With rev-vdW-DF2, we obtain for NH₂ on the (321) surface of molybdenum a shortest N–Mo bond length between adsorbate and surface of 2.15 Å and a maximum N-H bond length within the adsorbate of 1.03 Å.